At the r2SCAN+D3(BJ) level, C2H18CdN2O12S2 (P-1) (+1.6% biaxial strain in the (001) plane, other dimensions held) shows an elastic strain energy of 1.139 meV/atom and an average of the two in-plane principal stresses (tension taken as positive) of 1.213 GPa.
At the PBEsol level, Ba2In2O5 (Ima2) (+0.5% biaxial strain in the (001) plane) shows an elastic strain energy of 0.419 meV/atom and an average of the two in-plane principal stresses (tension taken as positive) of 0.903 GPa.
According to PBEsol, ordered Sr0.5Ca0.5AuGa (P-3m1) (-3% uniaxial strain along [0001], other dimensions held) has an elastic strain energy of 4.226 meV/atom and a σ (uniaxial, tension positive) of -2.076 GPa.
According to SevenNet-0 (machine-learned potential), BaCoO2 (Cmme) (+1.5% biaxial strain in the (010) plane) has an elastic strain energy of 3.656 meV/atom and an average of the two in-plane principal stresses (tension taken as positive) of 2.442 GPa.
According to PBEsol, Ga4Al3N3As4 (Imm2) (+1% biaxial strain in the (010) plane) has an elastic strain energy of 1.793 meV/atom and an average of the two in-plane principal stresses (tension taken as positive) of 1.802 GPa.
According to PBEsol+D3(BJ), C4F6 (R-3m) (+3% biaxial strain in the (0001) plane, other dimensions held) has an elastic strain energy of 3.167 meV/atom and an average of the two in-plane principal stresses (tension taken as positive) of 1.283 GPa.
According to r2SCAN, moganite (SiO2) (C2/c) (+1.6% biaxial strain in the (010) plane, other dimensions held) has an elastic strain energy of 1.140 meV/atom and an average of the two in-plane principal stresses (tension taken as positive) of 1.339 GPa.
According to rev-vdW-DF2, gamma-indium monoselenide (+2% uniaxial strain along [1-100], other dimensions held) has an elastic strain energy of 2.168 meV/atom and a σ (uniaxial, tension positive) of 1.175 GPa.
At the EAM (force field) level, Co2Cu5Al (R-3m) (+1.5% uniaxial strain along [0001]) shows an elastic strain energy of 1.526 meV/atom and a σ (uniaxial, tension positive) of 2.641 GPa.
At the PBEsol level, stannite Cu2HgGeS4 (I-42m) (+2% uniaxial strain along [100]) shows an elastic strain energy of 1.086 meV/atom and a σ (uniaxial, tension positive) of 1.006 GPa.
According to MEAM (force field), MnCoFe2 (P4/mmm) (+0.75% uniaxial strain along [001]) has an elastic strain energy of 0.234 meV/atom and a σ (uniaxial, tension positive) of 0.831 GPa.
At the PET-OMAD-S (machine-learned potential) level, Hf3NbCN3 (Amm2) (-0.5% biaxial strain in the (001) plane) shows an elastic strain energy of 1.154 meV/atom and an average of the two in-plane principal stresses (tension taken as positive) of -3.284 GPa.
According to MACE-MPA-0 (machine-learned potential), Sr5CaO6 (C2/m) (-2% biaxial strain in the (010) plane) has an elastic strain energy of 8.165 meV/atom and an average of the two in-plane principal stresses (tension taken as positive) of -3.969 GPa.
At the PET-MAD-S 1.6 (machine-learned potential) level, ditungsten pentoxide (C2/c) (-3% biaxial strain in the (001) plane, other dimensions held) shows an elastic strain energy of 29.80 meV/atom and an average of the two in-plane principal stresses (tension taken as positive) of -13.56 GPa.
According to SevenNet-0 (machine-learned potential), CoPd4Ni2Cu (P4mm) (+2% biaxial strain in the (001) plane, other dimensions held) has an elastic strain energy of 10.68 meV/atom and an average of the two in-plane principal stresses (tension taken as positive) of 6.112 GPa.
According to r2SCAN, ordered Hf0.5Zr0.5SnS4 (C2/m) (+1.2% biaxial strain in the (001) plane) has an elastic strain energy of 2.061 meV/atom and an average of the two in-plane principal stresses (tension taken as positive) of 1.198 GPa.
According to MACE-MPA-0 (machine-learned potential), PdAu2In (P3m1) (-1.5% uniaxial strain along [11-20]) has an elastic strain energy of 0.230 meV/atom and a σ (uniaxial, tension positive) of -0.283 GPa.
According to SevenNet-0 (machine-learned potential), YNiCu (Pmma) (+2% biaxial strain in the (100) plane, other dimensions held) (remark: doubtful: it relaxed to a cell whose proportions differ from the given one's by over 8%) has an elastic strain energy of 6.176 meV/atom and an average of the two in-plane principal stresses (tension taken as positive) of 2.670 GPa.
At the PBEsol level, TiNb11 (Cmmm) (-3% uniaxial strain along [100], other dimensions held) (remark: doubtful: the k-mesh, or the interpolation on it, may be too coarse) shows an elastic strain energy of 10.90 meV/atom and a σ (uniaxial, tension positive) of -6.456 GPa.
At the EAM (force field) level, FePd4Ni4 (C2/m) (+2% biaxial strain in the (100) plane, other dimensions held) shows an elastic strain energy of 11.01 meV/atom and an average of the two in-plane principal stresses (tension taken as positive) of 6.547 GPa.
According to MACE-MPA-0 (machine-learned potential), Ir3AgCu2 (P3m1) (+0.5% biaxial strain in the (10-10) plane) has an elastic strain energy of 0.762 meV/atom and an average of the two in-plane principal stresses (tension taken as positive) of 1.685 GPa.
At the PBEsol level, FeTi2S4 (F-43m) (+3% biaxial strain in the (111) plane, other dimensions held) (remark: doubtful) shows an elastic strain energy of 19.14 meV/atom.
According to rigid-ion Morse (force field), Mg2ZnO3 (I4/mmm) (-0.5% biaxial strain in the (100) plane) has an elastic strain energy of 0.537 meV/atom and an average of the two in-plane principal stresses (tension taken as positive) of -1.823 GPa.
According to PET-OMat-S (machine-learned potential), UPt2Sn (P63/mmc) (+1.6% biaxial strain in the (0001) plane) (remark: doubtful: it relaxed to a cell whose proportions differ from the given one's by over 8%) has an elastic strain energy of 3.862 meV/atom and an average of the two in-plane principal stresses (tension taken as positive) of 1.610 GPa.